Simulation summary

With HSE06 on r²SCAN geometries, we obtain for a Ga atom (bonded to 4 O; 3.80 Å from the defect) at an O vacancy (charge +2; the missing O was bonded to 1 In, 2 Ga and 1 Zn; nearest metals Ga at 2.1 Å, Ga at 2.2 Å, In at 2.5 Å, Zn at 2.8 Å and Ga at 3.7 Å) in underdense amorphous InGaZnO4 of density 5.53 g/cm³ (remark: such values missed their lab check; a learned potential made the glass) a nuclear quadrupole coupling constant C_Q of ⁷¹Ga of -21.6 MHz.